Simulation summary

* InGaN2 (space group P-4m2), +1% biaxial strain in the (001) plane: PET-OMAD-S (machine-learned potential) strain energy 1.522 meV atom⁻¹, ⟨σ∥⟩ (tension positive) 1.794 GPa